DFT results

## SrHfSe6, sheet
PBE results
remark: doubtful
work function φ: 4.7 eV

## HfTiSe2Te2, sheet
WC results
remark: doubtful
work function φ: 5.0 eV

## VPt2Te6, sheet
vdW-DF-cx results
work function φ: 4.7 eV

## C (carbon), sheet
PBE+D3(BJ) results
work function φ: 4.5 eV

## WNbTe4, sheet, biaxial in-plane strain ε = +1%
LDA results
work function φ: 5.1 eV